DFT-LDA run on LuNi3Si2 (P6/mmm), +1.5% biaxial strain in the (0001) plane finished: DOS within ~0.2 eV of E_F = 0.642 states/eV per atom
r2SCAN meta-GGA run on TaCoAg (Cmcm, no. 63), uniaxial [010] strain of -1.6% finished: DOS within ~0.2 eV of E_F = 0.604 states/eV per atom, E(ε) − E(0) = 2.133 meV/atom, uniaxial stress (tension positive) = -2.621 GPa
r²SCAN+SOC run on Au3Ni4In2 (C2/m), -2% biaxial strain in the (001) plane finished: DOS within ~0.2 eV of E_F = 0.432 states/eV per atom
rMGGAC run on NiAs-type NbS, uniaxial [11-20] strain of -1.5% finished: DOS within ~0.2 eV of E_F = 0.642 states/eV per atom, average v_F = 5.669 10⁵ m/s
MS2 run on Ti3Pd5 (P4/mmm, no. 123), +2.4% strain along the [100] axis, no transverse cell relaxation finished: DOS within ~0.2 eV of E_F = 0.635 states/eV per atom
DFT-LDA run on MoSi4C5 (R3m, no. 160), +1% (0001) biaxial strain finished: DOS within ~0.2 eV of E_F = 0.133 states/eV per atom
DFT (PBEsol) run on Nb3Au (Pm-3n), -2.4% biaxial strain in the (001) plane finished: DOS within ~0.2 eV of E_F = 1.374 states/eV per atom, E(ε) − E(0) = 27.11 meV/atom, mean in-plane stress σ_∥ (positive = tensile) = -11.01 GPa
DFT (PBEsol) run on Cu4In3Sn3 (P3m1, no. 156) (remark: doubtful) finished: DOS within ~0.2 eV of E_F = 0.304 states/eV per atom